DFT results

With r2SCAN+rVV10, we obtain for a W atom (in F5W; bonded to 5 F, and to S of the surface) of the adsorbed product of the step S-H* + WF6 → S-WF5* + HF on (SH + H)/Ge(100)-(2×1) (one pair per dimer, all SH on one side of the row) (adsorbate coverage of 0.78 per nm²) (remark: the product may have lower forms) a minimum W–F bond length of 1.84 Å, a d_max(W–F) of 1.89 Å, an adsorbate–substrate bond distance d(W–S) of 2.28 Å and a height relative to the topmost heavy atom of the surface before adsorption of 0.7 Å.